DFT results

According to r²SCAN+SOC, the AlPt$_2$CaSi(100) surface (P4/nmm, No. 129) (4.1 Å thick film) (remark: doubtful) has a density of states within about 0.2 eV of the Fermi level of 0.351 states/eV per atom.

According to r²SCAN, a neutral vacant Mg site in Cu$_3$MgSr$_2$As$_4$ (P-4m2, No. 115) (40 atoms per supercell, pure elements as reference) has a defect formation energy of 1.8 eV.

According to DFT-LDA, the (11-20) surface of BaPdAg2 (R-3m) (9.3 Å film) (remark: doubtful: it includes the strain energy of another functional's geometry) has a surface energy of 1.1 J/m².

At the rVV10 level, Pb$_3$GeSe$_4$ (Pm, No. 6) shows a shear modulus (Hill average) of 13.45 GPa, a Young's modulus (Hill average) of 34.62 GPa, a highest zone-centre vibration of the computed cell of 197.1 cm⁻¹, an energy of mixing from GeSe and PbSe in the R-3m structure of 15.54 meV/atom and a Poisson's ratio (Hill average) of 0.286.